InAl4N2As3 [I-4m2] (on the lattice of GaAl4N2As3) was studied in DFT-PBEsol, where its min. optical phonon freq. at Γ (imag. as negative) equals 32.34 cm^-1.

Within DFT-PBEsol, PtCu$_2$Al [No. 119] is found to have a min. optical phonon freq. at Γ (imag. as negative) of 112.0 cm^-1.

Ti4Fe [I4/m] (+0.8% biaxial strain in the (001) plane) was studied in DFT-PBEsol, where its min. optical phonon freq. at Γ (imag. as negative) equals 93.88 cm^-1.

Within GFN1-xTB (tight binding), fluorite-type CoSi2 [Fm-3m] is found to have a min. optical phonon freq. at Γ (imag. as negative) of 307.5 cm^-1.

Within DFT-PBEsol, InBN$_2$ [No. 115] is found to have a min. optical phonon freq. at Γ (imag. as negative) of 246.1 cm^-1.

Within DFT-HSE06, M'-type yttrium tantalate (under +3% shear between [010] and [100]) is found to have a min. optical phonon freq. at Γ (imag. as negative) of 115.0 cm^-1.

LiNi$_4$Sb [No. 216] was studied in DFT-PBEsol, where its min. optical phonon freq. at Γ (imag. as negative) equals -26.81 cm^-1.

InBiCl$_6$ [No. 149] was studied in HSE06+D3, where its min. optical phonon freq. at Γ (imag. as negative) equals 37.26 cm^-1.

Within DFT-HSE06, Zn$_2$HgAsI$_3$ [No. 6] (+2.4% biaxial strain in (010), no Poisson relaxation) is found to have a min. optical phonon freq. at Γ (imag. as negative) of 25.20 cm^-1.

MgZnSi$_2$Sb$_3$P [No. 1] was studied in DFT-r2SCAN, where its min. optical phonon freq. at Γ (imag. as negative) equals 62.96 cm^-1.

Within SevenNet-0 (machine-learned potential), HfPdAl$_2$ [No. 123] is found to have a min. optical phonon freq. at Γ (imag. as negative) of 78.98 cm^-1.

K$_2$BaTa$_2$O$_7$ [No. 139] was studied in DFT-PBEsol, where its min. optical phonon freq. at Γ (imag. as negative) equals 68.72 cm^-1.

Within PET-OMat-S (machine-learned potential), BaSrGe [No. 216] is found to have a min. optical phonon freq. at Γ (imag. as negative) of 92.99 cm^-1.

ordered W$_{0.5}$Mo$_{0.5}$S$_2$ [No. 160] was studied in r2SCAN+rVV10, where its min. optical phonon freq. at Γ (imag. as negative) equals 27.66 cm^-1.

Within PET-OMAD-S (machine-learned potential), In$_2$Ga$_2$AlAs$_5$ [No. 119] is found to have a min. optical phonon freq. at Γ (imag. as negative) of 43.85 cm^-1.

Li$_2$CdGeSe$_2$Te$_2$ [No. 42] (+2% biaxial strain in (010), no Poisson relaxation) was studied in DFT-r2SCAN, where its min. optical phonon freq. at Γ (imag. as negative) equals 44.21 cm^-1.

InGaS$_2$Se [No. 36] was studied in r2SCAN+D3(BJ), where its min. optical phonon freq. at Γ (imag. as negative) equals 39.48 cm^-1.

Within DFT-HSE06, TiIr$_3$ [No. 221] (same cell size and shape as TiNi$_3$) is found to have a min. optical phonon freq. at Γ (imag. as negative) of 208.0 cm^-1.

Within PET-OMat-S (machine-learned potential), PbSiS4 [I-4] is found to have a min. optical phonon freq. at Γ (imag. as negative) of 71.91 cm^-1, a directionally averaged lattice thermal conductivity κ$_L$ at 300 K of 2.804 W m⁻¹ K⁻¹, a lattice contribution to the thermal conductivity normal to the c axis at 300 K of 2.785 W m⁻¹ K⁻¹, a c-axis component of the lattice thermal conductivity tensor at 300 K of 2.841 W m⁻¹ K⁻¹ and a mean κ$_{lat}$ of the monoisotopic crystal at T = 300 K of 2.812 W m⁻¹ K⁻¹.

Within PBE0, In2Al3P5 [I-4m2] (at 3 GPa) is found to have a min. optical phonon freq. at Γ (imag. as negative) of 60.19 cm^-1.

Within DFT-HSE06, TaV$_3$P$_2$ [No. 107] is found to have a min. optical phonon freq. at Γ (imag. as negative) of 133.0 cm^-1.

Within DFT-r2SCAN, NbIr [P4/mmm] (+1.6% biaxial strain in the (110) plane) is found to have a min. optical phonon freq. at Γ (imag. as negative) of 138.9 cm^-1.

Within DFT-r2SCAN, LaPdZnGe2 [I-4m2] (-1% biaxial strain in the (110) plane) is found to have a min. optical phonon freq. at Γ (imag. as negative) of 29.44 cm^-1.

Within PET-OMat-S (machine-learned potential), ScAgS$_2$ [No. 113] is found to have a min. optical phonon freq. at Γ (imag. as negative) of 53.64 cm^-1, a directionally averaged lattice thermal conductivity κ$_L$ at 300 K of 1.566 W m⁻¹ K⁻¹, a lattice contribution to the thermal conductivity normal to the c axis at 300 K of 1.459 W m⁻¹ K⁻¹, a c-axis component of the lattice thermal conductivity tensor at 300 K of 1.781 W m⁻¹ K⁻¹ and a mean κ$_{lat}$ of the monoisotopic crystal at T = 300 K of 1.570 W m⁻¹ K⁻¹.

Within DFT-HSE06, Ba2Zn2SiPb [P-6m2] is found to have a min. optical phonon freq. at Γ (imag. as negative) of 50.49 cm^-1.

Sc$_6$O [No. 162] (-4.5% uniaxial strain parallel to [0001]) was studied in DFT-PBEsol, where its min. optical phonon freq. at Γ (imag. as negative) equals 164.2 cm^-1.

Within DFT-HSE06, 2H-gold (+1% uniaxial strain parallel to [11$\bar{2}$0]) (remark: doubtful: the k-mesh, or the interpolation on it, may be too coarse) is found to have a min. optical phonon freq. at Γ (imag. as negative) of 41.46 cm^-1.

Ge [Cmcm] was studied in DFT-PBEsol, where its min. optical phonon freq. at Γ (imag. as negative) equals 30.55 cm^-1, its directionally averaged lattice thermal conductivity κ$_L$ at 300 K equals 18.98 W m⁻¹ K⁻¹ and its mean κ$_{lat}$ of the monoisotopic crystal at T = 300 K equals 20.18 W m⁻¹ K⁻¹. Experimentally, Ge (phase not stated) has a thermal conductivity of 60 W/(m K) (300 K, n-type, resistivity 1.89e-6 ohm m).

TiRhAg$_2$ [No. 139] was studied in DFT-HSE06, where its min. optical phonon freq. at Γ (imag. as negative) equals -81.94 cm^-1.

InGaNBi [Pmn21] was studied in PET-OMat-S (machine-learned potential), where its min. optical phonon freq. at Γ (imag. as negative) equals 37.35 cm^-1.

Within DFT-r2SCAN, Zn$_3$Al [No. 12] ((010) biaxial strain, ε = -1%) is found to have a min. optical phonon freq. at Γ (imag. as negative) of 85.17 cm^-1.

PSeCl [No. 156] was studied in PET-OMat-S+D3(BJ) (machine-learned potential), where its min. optical phonon freq. at Γ (imag. as negative) equals 100.9 cm^-1.